First-principles data

BaHgO₂ (R3̄m) was studied in DFT (PBEsol), where its elastic constant C33 equals 140.4 GPa, its elastic constant C44 equals 5.43 GPa, its Poisson's ratio (Hill average) equals 0.393, its longitudinal speed of sound in a polycrystal equals 3.221 km/s, its transverse speed of sound in a polycrystal equals 1.353 km/s and its elastic Debye temperature equals 159.6 K.
KBiF4 (R-3m) was studied in DFT (LDA), where its elastic constant C33 equals 62.61 GPa, its elastic constant C44 equals 21.89 GPa, its Poisson's ratio (Hill average) equals 0.309, its longitudinal speed of sound in a polycrystal equals 4.033 km/s, its transverse speed of sound in a polycrystal equals 2.118 km/s and its elastic Debye temperature equals 279.5 K.
ordered NaTa₀.₅Nb₀.₅O₃ (P4/mmm) was studied in DFT (r2SCAN), where its elastic constant C33 equals 462.4 GPa, its elastic constant C44 equals 82.67 GPa, its Poisson's ratio (Hill average) equals 0.262, its longitudinal speed of sound in a polycrystal equals 8.027 km/s, its transverse speed of sound in a polycrystal equals 4.562 km/s and its elastic Debye temperature equals 654.2 K.
GaAl2As2Bi (P3m1) (on the lattice of GaAl2As2Sb) was studied in DFT (r2SCAN), where its elastic constant C33 equals 140.0 GPa, its elastic constant C44 equals 31.70 GPa, its Poisson's ratio (Hill average) equals 0.277, its longitudinal speed of sound in a polycrystal equals 4.688 km/s, its transverse speed of sound in a polycrystal equals 2.605 km/s and its elastic Debye temperature equals 295.4 K.